First-principles data

r²SCAN with the gap of ABINIT's r²SCAN, with independent particles gives SrAgAs (P63/mmc) (gap: own, wavelength: 248, period: 100, width: 30, height: 150) a film's refractive index n at 248 nm of 1.76 and a film's extinction coefficient k at 248 nm of 1.92.
PBEsol, with independent particles gives LaHg2Bi (P4/mmm) (gap: HSE06, wavelength: 248, period: 100, width: 30, height: 150) a film's refractive index n at 248 nm of 1.40 and a film's extinction coefficient k at 248 nm of 2.23.